Sn(IO3)4 in P-1; r2SCAN + SOC; valence-band spin splitting 0.00 meV; valence-band spin-splitting constant 0.00 eV Å; conduction-electron spin splitting 0.00 meV; spin-splitting strength α in the conduction band 0.00 eV Å
LaAsS3 in P21/m; r2SCAN + SOC; valence-band spin splitting 0.00 meV; valence-band spin-splitting constant 0.00 eV Å; conduction-electron spin splitting 0.00 meV; spin-splitting strength α in the conduction band 0.00 eV Å
C12H12AgNO3S in P21; r2SCAN + SOC; valence-band spin splitting 5 meV; conduction-electron spin splitting 0.00 meV
KMgAlCl6 (potassium magnesium aluminum chloride) in P-31c; r2SCAN + SOC; valence-band spin splitting 0.00 meV; valence-band spin-splitting constant 0.00 eV Å; conduction-electron spin splitting 0.00 meV; spin-splitting strength α in the conduction band 0.00 eV Å
CuScSnTe3 in P21/m; r2SCAN + SOC; valence-band spin splitting 0.00 meV; valence-band spin-splitting constant 0.00 eV Å; conduction-electron spin splitting 0.00 meV; spin-splitting strength α in the conduction band 0.00 eV Å
TlAgMoO5 (thallium silver molybdenum oxide) in C2/c; r2SCAN + SOC; valence-band spin splitting 0.00 meV; valence-band spin-splitting constant 0.00 eV Å; conduction-electron spin splitting 0.00 meV; spin-splitting strength α in the conduction band 0.00 eV Å
TlAlP2S7 in C2; r2SCAN + SOC; valence-band spin splitting 0.00 meV; valence-band spin-splitting constant 0.08 eV Å; conduction-electron spin splitting 40 meV; spin-splitting strength α in the conduction band 0.42 eV Å
C18H10FeN6Ni in Pnnm; r2SCAN + SOC; valence-band spin splitting 0.00 meV; valence-band spin-splitting constant 0.00 eV Å; conduction-electron spin splitting 0.00 meV; spin-splitting strength α in the conduction band 0.00 eV Å